Calculated properties

| crystal | space group | case | theory | result |
|---|---|---|---|---|
| rhombohedral In2GeS | R-3m | using the In2SiS cell parameters | LDA | density of states within about 0.2 eV of the Fermi energy 0.414 states/eV per atom; mean carrier speed at the Fermi energy 7.982 10⁵ m/s |
| tetragonal ZnCu3 | I4/mmm | - | r²SCAN | density of states within about 0.2 eV of the Fermi energy 0.275 states/eV per atom; mean carrier speed at the Fermi energy 11.88 10⁵ m/s; direction-averaged ω_p 9.489 eV; intraband plasma energy for polarisation parallel to the basal plane 9.394 eV; Drude ħω_p (c-axis component) 9.675 eV; ρ_0λ averaged over transport directions 6.648 10⁻¹⁶ Ω m² |
| tetragonal Pd2LuGe2 | I4/mmm | - | r²SCAN | density of states within about 0.2 eV of the Fermi energy 0.469 states/eV per atom; direction-averaged ω_p 5.590 eV; intraband plasma energy for polarisation parallel to the basal plane 4.696 eV; Drude ħω_p (c-axis component) 7.047 eV; ρ_0λ averaged over transport directions 11.39 10⁻¹⁶ Ω m²; in-plane ρλ product 15.21 10⁻¹⁶ Ω m² |
| monoclinic Ti2WC3 | Cm | using the WMo2C3 cell parameters | HSE12 | density of states within about 0.2 eV of the Fermi energy 0.171 states/eV per atom |
| rhombohedral VTe2 | R3m | - | r²SCAN | density of states within about 0.2 eV of the Fermi energy 0.195 states/eV per atom; mean carrier speed at the Fermi energy 1.785 10⁵ m/s; spin polarisation in the vicinity of the Fermi level 78.26 %; largest on-site spin moment 1.284 μB |
| C15 TaV2 | Fd-3m | - | PBEsol | density of states within about 0.2 eV of the Fermi energy 1.492 states/eV per atom |
| tetragonal Ga6AuLa | P4/mmm | P = 15 GPa | optB88-vdW | density of states within about 0.2 eV of the Fermi energy 0.255 states/eV per atom |
| 2H-NbS2 | - | ε_[11-20] = +2%, uniaxial | HISS | density of states within about 0.2 eV of the Fermi energy 0.758 states/eV per atom |